DFT results

formula  case  theory  remark  ⁷¹Ga quadrupolar coupling constant C_Q [MHz]
Ga-Zn-O in the amorphous phase (Ga:Zn at. ratio 2:1)  Ga atom (bonded to 4 O at 1.81 to 1.87 Å) (the higher in coupling of 2 such), defect-free, melt-quenched sample 7  LAK on r2SCAN geometries  such values missed their lab check; a learned potential made the glass  12.3
In-Ga-O in the amorphous phase (In:Ga at. ratio 1:2)  Ga atom (bonded to 4 O; 3.28 Å from the defect) at an O vacancy (charge 0; the missing O was bonded to 2 In and 1 Ga; nearest metals In at 1.6 Å, Ga at 1.8 Å, In at 2.7 Å, Ga at 3.0 Å and Ga at 3.3 Å)  LAK on r2SCAN geometries  such values missed their lab check; a learned potential made the glass; the sign means little, as η is near 1  -15.1